Simulation summary

Q: What does r²SCAN give for V_O with added N near the a-Al2O3/a-InGaZnO4 interface (2.5 Å into the amorphous InGaZnO4 from interface 2) (remark: one site in one model; a metastable level in HSE06; the glass itself may hold the carrier; includes a wider rearrangement of the stack; the same calculation in HSE06 missed its lab check)?
A: The (+2/+1) charge transition level above the a-InGaZnO4 VBM is 1.24 eV, the (+1/0) charge transition level above the a-InGaZnO4 VBM is 1.48 eV and the (0/-1) charge transition level above the a-InGaZnO4 VBM is 0.55 eV.

Task: estimate the TASK result for near-interfacial H_i defect in an a-SiO2/a-InGaZnO4 stack (1.9 Å into the amorphous InGaZnO4 from interface 2, bonded to 1 O at charge +1, bonded to 1 Zn at charge -1) (remark: one site in one model; one charge is only metastable; the glass itself may hold the carrier; the H stays a proton, with its electrons on the stack's own atoms; the same calculation in HSE06 missed its lab check).
Answer: (+1/0) charge transition level above the a-InGaZnO4 VBM 3.38 eV